DFT results

Crystal  Space group  Case  Functional  Remark  ΔE‡_diss from H2O(g) (r²SCAN) [eV]
Zr3Cu4Ge2  P-62m  (11-21) surface  r2SCAN  on the Cu side of (11−21), with the saddle 0.81 eV below the gas  0.00
Zr4AlN2  P63/mmc  (0001) surface plane  the study of a molecule's splitting in DFT (r²SCAN, on a path from the gas that only a learned potential relaxed)  on (0001)  0.00
Pt3Si  Pnma  (011) surface plane  r2SCAN  on (011), with the saddle 0.04 eV below the gas  0.00
NiMn2N2  I4/mmm  (110) surface plane  r2SCAN  on (110), with the saddle 0.07 eV below the gas  0.00